Calculations on tetragonal AlIn (space group P4/mmm) with TPSS (remark: doubtful: the cell and its end members may not have kept one structure) yield an alloy formation energy referenced to the Fm-3m phases of aluminum and indium of 180.3 meV/atom.